Compound	Space group	Case	Theory	Result
Cd(OH)F (cadmium hydroxyfluoride)	#62	-	HSE	calculated least direct gap 3.75 eV; calculated band gap with spin-orbit coupling 3.75 eV
TiSc4N4	#87	-	r²SCAN	shear modulus 124 GPa; Young's modulus 301 GPa
Ga6Te5Se (10-12)	#189	-	r²SCAN+rVV10	surface energy 0.62 J/m2
Li2Zr3N4	P-3m1	(0001) surface	r²SCAN	work function 2.49 eV
Ni8Y3Ge8	#139	compare: mixture	LDA against the same mixture relaxed again	energy in LDA above the mixture of its competing phases 52 meV per atom
Ta2MgC	#164	-	r²SCAN	density 10.53 g/cm³; energy above competing phases 90 meV/atom; cohesive energy 6.74 eV/atom; states at Fermi level 0.29 per eV per atom
CoZn3Ga	R-3m	-	r²SCAN	calculated least direct gap 0.85 eV
ZnMg2O3	#12	-	r²SCAN	calculated band gap 3.88 eV